GaPt2Cs (I-42d, no. 122) by r²SCAN+rVV10 -> ΔEf 0.06 eV per atom